Simulation summary

monolayer GaSe on a polar monolayer of CuBiP2Se6 (√3×√3 on 1×1 cells, rotated by 30°, the polar layer strained to fit, the polar layer's dipole away from GaSe, which lies on its side without the Cu) was studied in HSE06 on r²SCAN+rVV10 geometries (remark: not checked against measurements), where its energy of the GaSe conduction band minimum minus that of the polar layer equals 0.692 eV and its conduction band edge E_c of GaSe with respect to the vacuum level beneath the polar layer equals -2.993 eV.